{"formula": "Cs4P2O7", "sg": "Cm", "xc": "DFT (r2SCAN)", "E_form [eV/atom]": -2.37}